Calculated properties

[DFT-PBEsol] Li3WO3F3 (space group #146) (remark: doubtful): hole eff. mass (directional harmonic avg.) = 3.470 m_0
[DFT-PBEsol] Cs2CaCl2I2 (space group #139): hole eff. mass (directional harmonic avg.) = 1.115 m_0
[DFT (LDA)] AsSeCl (space group #186): hole eff. mass (directional harmonic avg.) = 0.702 m_0, modulus of rigidity (Hill average) = 19.87 GPa, aggregate Young's modulus Y (VRH) = 49.96 GPa, second-order elastic constant C11 = 90.32 GPa, second-order elastic constant C12 = 29.06 GPa
[mTASK] 4H-cadmium bromide, two-dimensional (2D) nanosheet, N = 2 layers (remark: doubtful): hole eff. mass (directional harmonic avg.) = 1.177 m_0
[DFT-HSE06] barium platinate (space group #12) (remark: doubtful): hole eff. mass (directional harmonic avg.) = 2.024 m_0
[HSE12] Mg2SnSiAs4 (space group #82): hole eff. mass (directional harmonic avg.) = 0.311 m_0, energy of mixing ΔE_mix (reference states: MgSiAs2 and MgSnAs2, both in space group I-42d) = 3.788 meV/atom
[mBEEF] cesium tetrafluoroantimonate(III) (space group #5) (remark: doubtful): hole eff. mass (directional harmonic avg.) = 5.327 m_0
[DFT-HSE06] CaGaBSnO6 (space group #146) (remark: doubtful): hole eff. mass (directional harmonic avg.) = 1.332 m_0
[rev-vdW-DF2] VSeSN3Cl2 (space group #2): hole eff. mass (directional harmonic avg.) = 2.246 m_0, energy of mixing ΔE_mix (reference states: VS2N3Cl2 and VSe2N3Cl2, both in space group P-1) = -14.94 meV/atom
[DFT-r2SCAN] Pb3SnSe2Te2 (space group #8) (remark: doubtful): hole eff. mass (directional harmonic avg.) = 0.167 m_0
[DFT-PBEsol] Si3GeC2 (space group #36): hole eff. mass (directional harmonic avg.) = 0.576 m_0, modulus of rigidity (Hill average) = 114.7 GPa, aggregate Young's modulus Y (VRH) = 276.9 GPa, largest normal-mode wavenumber at the simulation cell's Brillouin-zone center = 749.0 1/cm, energy of mixing ΔE_mix (reference states: SiC and SiGe, both in space group P63mc) = 222.3 meV/atom, Poisson's ratio from the Hill-averaged bulk and shear moduli = 0.207
[OFR2] Rb2MgZnAu2Te4 (space group #21): hole eff. mass (directional harmonic avg.) = 0.667 m_0
[DFT-r2SCAN] Be2C (space group Fm-3m): hole eff. mass (directional harmonic avg.) = 0.296 m_0, modulus of rigidity (Hill average) = 242.8 GPa, aggregate Young's modulus Y (VRH) = 523.6 GPa, second-order elastic constant C11 = 606.0 GPa, second-order elastic constant C12 = 7.44 GPa, second-order elastic constant C44 = 211.0 GPa; vs measured: Young's modulus 314.4 GPa (CaF2 type)
[optB86b-vdW+U+SOC] CaCu3Si2Ge2O12 (space group #12): hole eff. mass (directional harmonic avg.) = 3.638 m_0, largest single-site spin moment (m_max) = 0.724 μB, largest absolute orbital contribution to an atom's magnetic moment = 0.148 μB
[rev-vdW-DF2] SnBiSbTe4 (space group P2/m): hole eff. mass (directional harmonic avg.) = 0.137 m_0
[DFT-HSE06] Ga4Ge2SeS (space group #82): hole eff. mass (directional harmonic avg.) = 0.264 m_0, energy of mixing ΔE_mix (reference states: Ga2GeS and Ga2GeSe, both in space group I-42d) = 2.905 meV/atom